Calculations on Ca$_2$LaC$_2$ [R$\bar{3}$m] (constrained to the Ca$_2$LaN$_2$ lattice) with rVV10 yield an average DOS within approximately ±0.2 eV of the Fermi level of 1.523 states/eV per atom.